First-principles data

We ran DFT (PBE) on NaHf2VF11 (space group C2/m) and found that its density is 4.77 g/cm³, its energy above the lowest-energy combination of other phases is -9 meV atom⁻¹ and its cohesive energy (E_coh) is 5.54 eV/atom.
When Mg2Co12P7 (space group P-6) is calculated with r2SCAN meta-GGA, the calculated VBM–CBM gap is 0.0 eV.
We ran r²SCAN+rVV10 on AuCrSe2 (space group R3m) and found that its enthalpy of formation is -0.4 eV/atom.
When orthorhombic perovskite CaIrO3 is calculated with r²SCAN+rVV10, the enthalpy of formation is -1.9 eV/atom.
We ran r2SCAN meta-GGA on TiPdAl (space group P63/mmc) and found that its maximum local magnetic moment is 0.45 Bohr magnetons, its magnetisation μ0M is 0.00 T, its absolute value of the spin polarization at EF is 0.0 % and its energy of the lowest non-ferromagnetic order relative to the ferromagnetic state is -14 meV per magnetic atom.
When BaAu2GeSe4 (space group I222) is calculated with r²SCAN+rVV10, the enthalpy of formation is -0.8 eV/atom.
We ran r2SCAN meta-GGA on BaPtIn2 (space group Cmcm) and found that its shear elastic modulus is 25 GPa and its tensile modulus is 64 GPa.
When NaNdS2 (space group R-3m) is calculated with r2SCAN meta-GGA, the density is 3.93 g/cm³ and the energy above the lowest-energy combination of other phases is -88 meV atom⁻¹.
When CsF2 (space group Pa-3) is calculated with r2SCAN meta-GGA, the density is 3.48 g/cm³ and the cohesive energy (E_coh) is 2.78 eV/atom.
When RuIrAs3S (space group P-1) is calculated with r2SCAN meta-GGA, the magnetization M is 0.0 μB per atom.
When LiTi3O2N2 (space group C2/m) is calculated with r2SCAN meta-GGA, the shear elastic modulus is 159 GPa and the tensile modulus is 387 GPa.
We ran PBEsol+DMFT at 600 K, paramagnetic on MnBO3 (space group R-3) (double counting: following, kelvin: 600) (remark: probably too wide) and found that its band gap of the paramagnetic state from DMFT is 3.2 eV.